silver tricyanomethanide (Ima2, no. 46); r2SCAN+rVV10; elastic constant (C11): 56.5 GPa; elastic constant (C12): 22.1 GPa; elastic constant (C13): 50.7 GPa; elastic constant (C22): 21.4 GPa; elastic constant (C23): 23.6 GPa; elastic constant (C33): 64.9 GPa
Y₈NiGa₂ (C2/m, no. 12); DFT-r2SCAN; elastic constant (C46): 5.7 GPa
CaZnSi₂N₄ (I4̄, no. 82); DFT-r2SCAN; elastic constant (C11): 327 GPa; elastic constant (C12): 98.3 GPa; elastic constant (C13): 146 GPa; elastic constant (C33): 162 GPa; elastic constant (C44): 134 GPa; elastic constant (C66): 77.2 GPa
Mg₄In₂N (I4₁/amd, no. 141); DFT-r2SCAN; elastic constant (C11): 119 GPa; elastic constant (C12): 42.1 GPa; elastic constant (C13): 40.4 GPa; elastic constant (C33): 112 GPa; elastic constant (C44): 60.8 GPa; elastic constant (C66): 56.3 GPa
CaRhIrAs₂ (I4̄m2, no. 119); DFT-r2SCAN (remark: elastically unstable); elastic constant (C11): 194 GPa; elastic constant (C12): 97.9 GPa; elastic constant (C13): 67.1 GPa; elastic constant (C33): 96.9 GPa; elastic constant (C44): -12.8 GPa; elastic constant (C66): 85.1 GPa
Zr₄AuGe (P4/mcc, no. 124); DFT-r2SCAN; elastic constant (C11): 185 GPa; elastic constant (C12): 112 GPa; elastic constant (C13): 86.7 GPa; elastic constant (C33): 170 GPa; elastic constant (C44): 72.2 GPa; elastic constant (C66): 32.4 GPa
AgMnO2 (C2/m); r2SCAN+U; elastic constant (C11): 136 GPa; elastic constant (C12): 57.8 GPa; elastic constant (C13): 72.3 GPa; elastic constant (C22): 278 GPa; elastic constant (C23): 87.8 GPa; elastic constant (C33): 358 GPa
PdAg₄Zn₅ (P4/mmm, no. 123); DFT-r2SCAN; elastic constant (C11): 121 GPa; elastic constant (C12): 113 GPa; elastic constant (C13): 112 GPa; elastic constant (C33): 118 GPa; elastic constant (C44): 64.0 GPa; elastic constant (C66): 66.5 GPa
La₂In₃Si₂ (C2/m, no. 12); DFT-r2SCAN; elastic constant (C11): 123 GPa; elastic constant (C12): 41.5 GPa; elastic constant (C13): 30.5 GPa; elastic constant (C22): 110 GPa; elastic constant (C23): 43.2 GPa; elastic constant (C33): 105 GPa
xenotime yttrium phosphate; DFT-r2SCAN; elastic constant (C11): 276 GPa; elastic constant (C12): 30.8 GPa; elastic constant (C13): 99.4 GPa; elastic constant (C33): 376 GPa; elastic constant (C44): 77.1 GPa; elastic constant (C66): 17.6 GPa
Y₂V₂O₇ (P1̄, no. 2); r2SCAN+U; elastic constant (C24): 9.0 GPa; elastic constant (C25): 10.6 GPa; elastic constant (C26): 7.6 GPa; elastic constant (C34): 1.9 GPa; elastic constant (C35): -22.8 GPa; elastic constant (C36): -10.9 GPa
Zr₇Bi₂ (P6̄2m, no. 189); DFT-r2SCAN; elastic constant (C11): 147 GPa; elastic constant (C12): 92.7 GPa; elastic constant (C13): 70.1 GPa; elastic constant (C33): 111 GPa; elastic constant (C44): 58.4 GPa
BaTa₂O₃(AsO₄)₂ (R3̄m, no. 166); DFT-r2SCAN; elastic constant (C11): 196 GPa; elastic constant (C12): 80.6 GPa; elastic constant (C13): 39.3 GPa; elastic constant (C33): 97.4 GPa; elastic constant (C44): 48.8 GPa; elastic constant (C14): 14.6 GPa
Ba₃AgAl (P2₁/m, no. 11); DFT-r2SCAN; elastic constant (C44): 8.4 GPa; elastic constant (C55): 6.1 GPa; elastic constant (C66): 9.0 GPa; elastic constant (C15): 0.9 GPa; elastic constant (C25): 0.3 GPa; elastic constant (C35): -1.4 GPa
potassium barium hexanitrocuprate(II) (Fmmm, no. 69); DFT-r2SCAN; elastic constant (C44): 2.5 GPa; elastic constant (C55): 0.2 GPa; elastic constant (C66): 2.8 GPa
Ag4TeSe5 (I4/m); DFT-r2SCAN; elastic constant (C11): 99.0 GPa; elastic constant (C12): 46.8 GPa; elastic constant (C13): 47.3 GPa; elastic constant (C33): 141 GPa; elastic constant (C44): 17.0 GPa; elastic constant (C66): 20.4 GPa
Ni₃RuSi₄ (Pm, no. 6); DFT-r2SCAN; elastic constant (C46): 5.0 GPa
Sn6TeSe3S2 (C2/m); r2SCAN+rVV10; elastic constant (C46): -3.3 GPa
C₄H₆CuN₈ (P2₁/c, no. 14); r2SCAN+rVV10; elastic constant (C46): -2.1 GPa
Ca₃GaAl₃ (C2/m, no. 12); DFT-r2SCAN; elastic constant (C46): 1.9 GPa
K₂Zn₃(SeO₃)₄ (C2/c, no. 15); DFT-r2SCAN; elastic constant (C11): 45.3 GPa; elastic constant (C12): 18.0 GPa; elastic constant (C13): 19.4 GPa; elastic constant (C22): 61.2 GPa; elastic constant (C23): 21.8 GPa; elastic constant (C33): 63.1 GPa
Tl₄S₃ (P2₁/c, no. 14); r2SCAN+rVV10; elastic constant (C46): -0.6 GPa
HfPtGe (Pnma, no. 62); DFT-r2SCAN; elastic constant (C44): 85.2 GPa; elastic constant (C55): 94.2 GPa; elastic constant (C66): 101 GPa
Ca₃V₅O₁₂ (C2/c, no. 15); r2SCAN+U; elastic constant (C46): 4.4 GPa